We ran PET-MAD-S 1.6 (machine-learned potential) on Sn6Ge5Si (P3m1, #156) and found that its volume is 29 Å³/atom.
When Ba2SrZr2PbO9 (P-3m1, #164) is calculated with SevenNet-0 (machine-learned potential), the volume is 15 Å³/atom.